First-principles data

Q: What does r²SCAN give for a neutral nitrogen vacancy (V_N) in Zn6Sc5N9 [R-3m]?
A: The change of the net moment by a vacancy is 0.67 μB.

Q: What does DD-RSH-CAM with spin-orbit coupling give for cubic SnO2 [Pa-3]?
A: The calculated excess of the least direct gap over the band gap by DD-RSH-CAM is 0.12 eV.

Q: What does r2SCAN+rVV10 give for MgSnO2(OH)2 [C2/m]?
A: The energy of formation is -1.92 eV per atom.

Q: What does r²SCAN give for NbVO5 [P4/n]?
A: The electronic permittivity by r2SCAN is 5.15.